* InGa5P3As3 [Pm], -4.5% uniaxial strain along [100], other dimensions held: GGA-PBEsol mean nearest-neighbor separation 2.351 Å, shortest center-to-vertex distance in the Ga coordination polyhedron 2.285 Å, longest Ga–X distance (X = first-shell neighbor) 2.435 Å
* cadmium iodide, 2D sheet, +0.75% biaxial strain in its plane: GGA-PBEsol mean nearest-neighbor separation 2.981 Å, thickness d from the bottommost to the topmost atom 3.381 Å, shortest center-to-vertex distance in the Cd coordination polyhedron 2.981 Å, longest Cd–X distance (X = first-shell neighbor) 2.981 Å